Computed values

terbium monotelluride [I4/mmm] by r²SCAN (remark: not the ground state) => largest local spin magnetic moment μ$_{spin}$ 5.581 μB
ordered Zr$_{0.25}$Ti$_{0.75}$N [Pm$\bar{3}$m] by PBEsol => heat of formation -1.86 eV atom⁻¹